Calculated properties

A Pd_Ga center in zinc-blende GaAs in No. 216 was studied in r2SCAN, where its Pd–As nearest-neighbour bond length for charge 0 equals 2.43 Å, its off-centre displacement of the Pd atom at charge 0 equals 0.05 Å, its Pd–As nearest-neighbour bond length for charge -2 equals 2.41 Å and its off-centre displacement of the Pd atom at charge -2 equals 0.03 Å.
Within DD-RSH-CAM, a Pd_Al center in B3 AlAs is found to have a Pd–As nearest-neighbour bond length for charge -2 of 2.44 Å and an off-centre displacement of the Pd atom at charge -2 of 0.05 Å.